Simulation summary

DFT-PBEsol predicts that TeSeO6 (R-3, rhombohedral) (remark: doubtful) has an orientationally averaged electronic relative permittivity ε_r,∞ of 6.475 and a static refractive index n(0) averaged over directions of 2.545.

DFT-r2SCAN predicts that Y2ZnIn (Fm-3m, cubic) (+0.5% biaxial strain in the (110) plane) has a density of states N(E) averaged over approximately E_F ± 0.2 eV of 0.639 states/eV per atom, a mean carrier speed at the Fermi energy of 3.809 10⁵ m/s, a strain energy per atom of 0.529 meV atom⁻¹ and an average in-plane normal stress (+ tensile, − compressive) of 0.685 GPa.

HSEsol gives HgZn3STe3 (Amm2, orthorhombic) a computed smallest valence-to-conduction band gap at the same k-point of 0.871 eV.

MN15-L gives Mg2Hg2Se3S (Pm, monoclinic) (remark: doubtful) an orientationally averaged effective hole mass (harmonic average) of 0.600 mₑ.

PBEsol+SOC predicts that YScCu2O2Te2 (P4mm, tetragonal) has a computed smallest valence-to-conduction band gap at the same k-point of 1.044 eV.

As measured, unstrained GaN (wurtzite, P63mc) has a thermal conductivity of 215 W/(m K) (in the basal plane, low defect density, natural isotopes). DFT-r2SCAN predicts that rock-salt GaN (Fm-3m) (+2% uniaxial strain along [001]) has a lowest Γ-point phonon frequency excluding acoustic modes (imaginary reported as negative) of 142.1 cm-1 and a κ_ph(300 K) perpendicular to the c axis of 10.02 W/m·K.

r2SCAN+D3(BJ)-ATM gives AlTaO4 (Cmmm, orthorhombic) an orientationally averaged electronic relative permittivity ε_r,∞ of 4.304 and a static refractive index n(0) averaged over directions of 2.075.

HSE06+D3(BJ) gives HfZrSnTe6 (P312, trigonal) (remark: without LO-TO splitting) a highest Γ-point phonon frequency of 213 cm-1.

BEEF-vdW gives MgTl2S4 (R-3m, rhombohedral) an orientationally averaged effective hole mass (harmonic average) of 1.763 mₑ.

DFT-r2SCAN gives Ti2WIn (P4/mmm, tetragonal) (+1% uniaxial strain along [110]) a cell volume per atom of 17.5 Å³/atom.

AM05 gives Cu2Ga2SeSTe2 (C2, monoclinic) a computed band-gap energy of 0.26 eV.

PET-OMat-S (machine-learned potential) gives L21 Co2FeSi (+1.5% biaxial strain in the (001) plane) (remark: without LO-TO splitting) a highest Γ-point phonon frequency of 298 cm-1.

DFT-PBEsol gives TaNbB4 (Pmma, orthorhombic) (2 + 2 superlattice) a Θ_D (elastic) of 751.1 K.

SevenNet-l3i5 (machine-learned potential) gives K3AgO2 (Ibam, orthorhombic) a lowest Γ-point phonon frequency excluding acoustic modes (imaginary reported as negative) of 41.72 cm-1.

As measured, Al0.5In0.5P (alloy, F-43m) has a smallest direct gap of 2.61 eV (film, 6e+17 carriers per cm³, p-type cladding layer in laser structure, photoreflectance). DFT-HSE06 gives InAlP2 (P-4m2, tetragonal) (+1% biaxial strain in the (110) plane) a computed band-gap energy of 2.17 eV.

HISS gives anti-CdI2-type Ti2O (P-3m1) a computed band-gap energy of 0.00 eV.

MACE-MPA-0+D3(BJ) (machine-learned potential) predicts that AgInSeTe (Cc, monoclinic) has a Voigt–Reuss–Hill shear modulus of 11.04 GPa, a VRH Young's modulus of 30.56 GPa, a max. Γ phonon freq. (computed cell) of 196.4 cm-1, a ν_H of 0.384, a polycrystalline longitudinal elastic wave velocity v_l of 3.172 km s⁻¹ and an aggregate shear-wave velocity V_S of 1.375 km s⁻¹.

DFT-r2SCAN gives Ca2In (I4/mmm, tetragonal) a (ρλ)_ab of 17.21 10⁻¹⁶ Ω m² and an out-of-plane (c-axis) ρλ product of 13.48 10⁻¹⁶ Ω m².

DFT-PBEsol gives cubic antiperovskite Mg3NSb (at 15 GPa) (remark: doubtful) a static relative permittivity of 26.4.

HSE06+BSE predicts that calcite LuBO3 (remark: doubtful) has an E_b^exc of the direct-exciton ground state of 1.233 eV, an energy of the lowest optically active exciton of 6.146 eV and a n(589 nm) with excitonic effects of 1.882.

DFT-HSE06 gives ZrNbRuC (P6_3mc, hexagonal) a computed band-gap energy of 0.00 eV.

DFT-PBEsol predicts that Au3Zn (P4/mmm) has a (ρλ)_ab of 8.684 10⁻¹⁶ Ω m² and an out-of-plane (c-axis) ρλ product of 9.123 10⁻¹⁶ Ω m².

MS0 predicts that MoSe3 (P6_322, hexagonal) has a cell volume per atom of 23.3 Å³/atom.

r2SCAN+SOC gives Al2B2N2SbAs (Cm, monoclinic) a cell volume per atom of 13.4 Å³/atom.